DFT results

hydroxylated α-Al<sub>2</sub>O<sub>3</sub>(0001) substrate with 5.1 × 10¹⁴ terminal and 5.1 × 10¹⁴ bridging OH groups per cm², surface O atom (bonded to 3 Al; 2.5 Å below the adsorbate-free surface's top heavy atom) beside intact adsorbed HfCl4, coverage 0.73 per nm² | PBEsol ΔSCF on r2SCAN+rVV10 geometries (remark: its lab check passed, but had no case like this; a bond of the surface opens) | O 1s BE (vs. E<sub>vac</sub> of the adsorbate-free surface, one-point calibration to experiment): 535.90 eV | O 1s CLS relative to the substrate component: -0.61 eV
hydroxylated monoclinic HfO<sub>2</sub>(001) surface (7.6 bridging OH/nm²), surface O atom (bonded to H and 2 Hf; accepting an H bond from O; 0.2 Å below the adsorbate-free surface's top heavy atom) beside reacted HF (split into F (on Hf) and H (on O)), coverage 0.95 per nm² | r2SCAN ΔSCF on r2SCAN+rVV10 geometries (remark: its lab check passed, but had no case like this; other products may be lower) | O 1s BE (vs. E<sub>vac</sub> of the adsorbate-free surface, one-point calibration to experiment): 537.21 eV | O 1s CLS relative to the substrate component: 1.90 eV | initial-state contribution to the O 1s core-level shift relative to the substrate peak: 0.78 eV | ΔBE_final(O 1s) vs. substrate peak: 1.12 eV
am-SiO<sub>2</sub> with a surface concentration of 4.1 Si-CH<sub>3</sub> moieties per nm², surface O atom (bonded to 2 Si; 4.0 Å below the adsorbate-free surface's top heavy atom) beside reacted Hf(OiPr)4 (split into C9H21HfO3 (on O) and C3H7O (on Si)), coverage 0.34 per nm² | r2SCAN ΔSCF on r2SCAN+rVV10 geometries (remark: its lab check passed, but had no case like this; one small patch, and a learned potential made the glass; other products may be lower) | O 1s BE (vs. E<sub>vac</sub> of the adsorbate-free surface, one-point calibration to experiment): 537.45 eV | O 1s CLS relative to the substrate component: 0.11 eV | initial-state contribution to the O 1s core-level shift relative to the substrate peak: 0.13 eV | ΔBE_final(O 1s) vs. substrate peak: -0.02 eV
uncovered (0001) face of cobalt, O atom (in CO; bonded to C) of the adsorbed product of the step Mo(CO)6 → Mo(CO)5* + CO*, coverage 1.19 per nm² | r2SCAN ΔSCF on r2SCAN+rVV10 geometries (remark: its lab check passed, but had no case like this; the product may have lower forms) | O 1s core-level binding energy (CLBE, Fermi-level reference, aligned to one measured peak): 530.74 eV
bare wurtzite ZnO(10-10), surface O atom (bonded to 2 Zn, and to Mo of the adsorbate; level with the adsorbate-free surface's top heavy atom) beside intact adsorbed MoF6, coverage 0.75 per nm² | PBEsol ΔSCF on r2SCAN+rVV10 geometries (remark: its lab check passed, but had no case like this; at best metastable, as a reacted form is lower; a bond of the surface opens; less sure, as electrons probably drifted into a level that the hole pulls down) | O 1s BE (vs. E<sub>vac</sub> of the adsorbate-free surface, one-point calibration to experiment): 536.70 eV | O 1s CLS relative to the substrate component: 1.09 eV
amorphous InGaZnO<sub>4</sub> with 6.9 OH groups/nm², surface O atom (bonded to 2 Ga, and to Sn of the adsorbate; 1.6 Å below the adsorbate-free surface's top heavy atom) beside the adsorbed product of the step O-Sn(NMe2)3* + H2O → O-Sn(NMe2)2(OH)* + HNMe2 (earlier: Sn(NMe2)4 binds at O-H and loses NMe2 as HNMe2), coverage 0.86 per nm² | r2SCAN ΔSCF on r2SCAN+rVV10 geometries (remark: its lab check passed, but had no case like this; one small patch, and a learned potential made the glass; the surface is metastable, as it has a lower form; the product may have lower forms) | O 1s BE (vs. E<sub>vac</sub> of the adsorbate-free surface, one-point calibration to experiment): 535.16 eV | O 1s CLS relative to the substrate component: 0.61 eV | initial-state contribution to the O 1s core-level shift relative to the substrate peak: 0.20 eV | ΔBE_final(O 1s) vs. substrate peak: 0.41 eV
Ge(100)-(2×1), with one OH and one H on each dimer, and every OH on the same side of the row, surface O atom (bonded to H, and to Zn of the adsorbate; 0.7 Å below the adsorbate-free surface's top heavy atom) beside reacted ZnEt2 (split into C2H6OZn (with OH from the slab, on O) and C2H5 (on Ge)), coverage 0.78 per nm² | r2SCAN ΔSCF on r2SCAN+rVV10 geometries (remark: its lab check passed, but had no case like this; other products may be lower) | O 1s BE (vs. E<sub>vac</sub> of the adsorbate-free surface, one-point calibration to experiment): 535.20 eV
MgO(100) (clean surface), O atom (in C5HF6O2; bonded to C, and to Mg of the surface; accepting an H bond from O; one of 2 alike) of reacted hexafluoroacetylacetone (enol) (split into C5HF6O2 (on Mg) and H (on O)), coverage 0.71 per nm² | HSE06 ΔSCF on r2SCAN+rVV10 geometries (remark: its lab check passed, but had no case like this; other products may be lower; less sure, as electrons probably drifted into a level that the hole pulls down) | O 1s BE (vs. E<sub>vac</sub> of the adsorbate-free surface, one-point calibration to experiment): 536.37 eV | O 1s CLS relative to the substrate component: 2.68 eV
hydroxylated (010) face of beta-Ga<sub>2</sub>O<sub>3</sub> bearing 5.8 terminal and 5.8 bridging OH groups per square nanometer, surface O atom (bonded to 2 Ga, and to Ga of the adsorbate; 1.8 Å below the adsorbate-free surface's top heavy atom) beside the adsorbed product of the step O-GaEt2* + N2O → O-GaEt(OEt)* + N2 (earlier: GaEt3 binds at O-H and loses Et as C2H6), coverage 0.73 per nm² | PBEsol ΔSCF on r2SCAN+rVV10 geometries (remark: its lab check passed, but had no case like this; the product may have lower forms) | O 1s BE (vs. E<sub>vac</sub> of the adsorbate-free surface, one-point calibration to experiment): 536.23 eV | O 1s CLS relative to the substrate component: 0.46 eV
(111) surface of TiN with a full NH overlayer where the next nitrogen layer would lie, O atom (in C4H10AlO; bonded to C and Al; accepting an H bond from N) of the adsorbed product of the step N-H* + AlMe2(OiPr) → N-AlMe(OiPr)* + CH4, coverage 1.08 per nm² | RPBE ΔSCF on r2SCAN+rVV10 geometries (remark: its lab check passed, but had no case like this; an idealized termination; the product may have lower forms; the hole is probably overscreened in this small cell) | O 1s core-level binding energy (CLBE, Fermi-level reference, aligned to one measured peak): 531.49 eV
hydroxylated monoclinic ZrO<sub>2</sub>(-111) surface (4.5 bridging OH/nm²), O atom (bonded to C, and to Zr of the surface) of intact adsorbed butanal, coverage 0.75 per nm² | r2SCAN ΔSCF on r2SCAN+rVV10 geometries (remark: its lab check passed, but had no case like this; a bond of the surface opens) | O 1s BE (vs. E<sub>vac</sub> of the adsorbate-free surface, one-point calibration to experiment): 535.40 eV | O 1s CLS relative to the substrate component: 0.74 eV | initial-state contribution to the O 1s core-level shift relative to the substrate peak: -0.11 eV | ΔBE_final(O 1s) vs. substrate peak: 0.85 eV
uncovered (110) face of tungsten, O atom (bonded to C, and to W of the surface) of intact adsorbed W(CO)6, coverage 0.88 per nm² | RPBE ΔSCF on r2SCAN+rVV10 geometries (remark: its lab check passed, but had no case like this; partly dissociated, with a bond stretched by over 18%; at best metastable, as a reacted form is lower) | O 1s core-level binding energy (CLBE, Fermi-level reference, aligned to one measured peak): 531.05 eV
hydroxylated hexagonal La2O3(0001), with 10.0 OH per nm², surface O atom (bonded to H and 3 La, and to Hf of the adsorbate; donating an H bond to N; 0.2 Å below the adsorbate-free surface's top heavy atom) beside the adsorbed product of the step O-Hf(NEtMe)3* + H2O → O-Hf(NEtMe)2(OH)* + HNEtMe (earlier: Hf(NEtMe)4 binds at O-H and loses NEtMe as HNEtMe), coverage 0.83 per nm² | PBEsol ΔSCF on r2SCAN+rVV10 geometries (remark: its lab check passed, but had no case like this; one of several forms of this termination; the surface is metastable, as it has a lower form; the product may have lower forms; a little less sure, as it converged slowly) | O 1s BE (vs. E<sub>vac</sub> of the adsorbate-free surface, one-point calibration to experiment): 533.91 eV
uncovered (110) face of tantalum, O atom (bonded to H and C, and to 2 Ta of the surface) of intact adsorbed HCOOH, coverage 0.81 per nm² | r2SCAN ΔSCF on r2SCAN+rVV10 geometries | O 1s core-level binding energy (CLBE, Fermi-level reference, aligned to one measured peak): 534.23 eV
hydroxylated bixbyite In2O3(111), with 3.4 bridging OH per nm², surface O atom (bonded to H and In, and to In of the adsorbate; accepting an H bond from O, donating an H bond to O; 0.9 Å above the adsorbate-free surface's top heavy atom) beside the adsorbed product of the step O-InMe2* + O3 → O-InMe(CH2-OOOH)* (earlier: InMe3 binds at O-H and loses Me as CH4), coverage 0.56 per nm² | PBEsol ΔSCF on r2SCAN+rVV10 geometries (remark: its lab check passed, but had no case like this; the product may have lower forms) | O 1s BE (vs. E<sub>vac</sub> of the adsorbate-free surface, one-point calibration to experiment): 536.02 eV | O 1s CLS relative to the substrate component: 1.97 eV
bare Pt(111), O atom (in CO; bonded to C) of the adsorbed product of the step W(CO)6 → W(CO)5* + CO*, coverage 0.94 per nm² | r2SCAN ΔSCF on r2SCAN+rVV10 geometries (remark: its lab check passed, but had no case like this; the program warned about the relaxation's electronic state; the product may have lower forms) | O 1s core-level binding energy (CLBE, Fermi-level reference, aligned to one measured peak): 530.29 eV